Calculated properties

[PBEsol] Na2CN2 [C2/m], (010) surface, 4.9 Å film: surface energy = 0.31 J/m2
[PET-OMAD-S (machine-learned potential)] (11-20) rhombohedral LaSe5Y4 surface [R-3m, rhombohedral], 4.0 Å film: surface energy = 0.89 J/m2
[PBEsol] (001) orthorhombic GaPdY surface [Pnma, orthorhombic], 3.8 Å film: surface energy = 1.43 J/m2
[PBEsol] Y2CN2O2 [P-3m1], (11-20) surface, 5.5 Å film: surface energy = 1.07 J/m2
[HSE06] HfMoSi4 [P4/mmm], (110) surface, 6.8 Å film (remark: doubtful: it includes the strain energy of another functional's geometry): surface energy = 1.98 J/m2
[r2SCAN] (100) tetragonal CaFeGe2Ir surface [I-4m2, tetragonal], 4.1 Å film (remark: doubtful: it includes the strain energy of another functional's geometry): surface energy = 1.17 J/m2
[MS1] (110) monoclinic BaGa2Mg3 surface [C2/m, monoclinic], 8.8 Å film (remark: doubtful: it includes the strain energy of another functional's geometry): surface energy = 0.84 J/m2
[r²SCAN+SOC] PtAgBi2 [P-3m1], (10-10) surface, 11.5 Å film: surface energy = 0.56 J/m2
[r²SCAN+SOC] (110) tetragonal AgTa8 surface [I4/mmm, tetragonal], 13.6 Å film (remark: doubtful: it includes the strain energy of another functional's geometry): surface energy = 2.95 J/m2
[HSE06] (110) tetragonal Al5Ni3Pt2 surface [P4/mmm, tetragonal], 8.3 Å film (remark: doubtful: it includes the strain energy of another functional's geometry): surface energy = 1.43 J/m2
[PET-MAD-S 1.6 (machine-learned potential)] Cd2SeTe [P4/nmm], (100) surface, 8.3 Å film: surface energy = 0.12 J/m2
[r²SCAN+D3(BJ)-ATM+SOC] (001) orthorhombic BiCuPtS3 surface [P212121, orthorhombic], 6.2 Å film (remark: doubtful: it includes the strain energy of another functional's geometry): surface energy = 0.47 J/m2
[r2SCAN] Mn2Ga3 [P4/m], (110) surface, 8.5 Å film: surface energy = 1.30 J/m2
[HSE06] (110) tetragonal AlPdZr2 surface [P4/mmm, tetragonal], 8.5 Å film (remark: doubtful: it includes the strain energy of another functional's geometry): surface energy = 1.65 J/m2
[r²SCAN+rVV10] MgZnTe2 [I-42d], (110) surface, 15.5 Å film: surface energy = 0.45 J/m2
[PBEsol] (001) TiNiSi-type GePtTi surface, 15.0 Å film: surface energy = 2.19 J/m2